First-principles data

With PBEsol, we obtain for monoclinic Ba₃CaPd₂O₆ (C2, #5) (remark: doubtful) a hole mass (harmonic mean over directions) of 1.972 m_e.

Calculations on a (11-20) slab of WC-type ZrSe (slab thickness = 21.2 Å) with r2SCAN (remark: doubtful: the gap is so narrow that the bands may be crossed or inverted) yield a calculated band gap of 0.1 eV.

Calculations on neutral V_Al (site 2 of 2) in orthorhombic Sc₂GaAl₂N₅ (Imm2, #44) (cell size N_atoms = 50) with r2SCAN yield a net spin moment of the cell of 3 μB and a largest spin moment on one atom of 0.652 μB.

With TASK, we obtain for a neutral As vacancy (5-fold site) in HfZrGe2As2 (P4mm) (24-atom cell) a density of states within about 0.4 eV of the Fermi level of 0.316 states/eV per atom.

With HSE06, we obtain for Ni substituting for Ir (site 4 of 5) in MoFe3Ir12 (P4/mmm) (8.33% Ni) (remark: not the ground state) a density of states within about 0.4 eV of the Fermi level of 0.500 states/eV per atom, a spin polarisation near the Fermi level of 19.56 %, a net spin moment of the cell of 13.49 μB and a largest spin moment on one atom of 3.690 μB.

Calculations on the (110) surface of RuPdGa2 (P4/mmm) (8.6 Å film) with PBEsol yield a surface energy of 1.5 J/m².

Calculations on Ag_Zn in B3 zinc monoxide (1 out of 16) with optPBE-vdW yield a net spin moment of the cell of 0.995 μB and a largest spin moment on one atom of 0.233 μB.

Calculations on Au_Ag (next to 10 Ag and 2 Ni) in tetragonal NiAg₈ (I4/mmm, #139) (1 out of 24) with PBEsol yield a substitution energy of -0.2 eV.